ordered ZnSnAs0.25P1.25Sb0.5 (space group P1, #1)
functional: GGA-PBEsol
formation energy referenced to the C2 phases of Zn2Sn2As3Sb and Zn2Sn2P3Sb: -0.496 meV/atom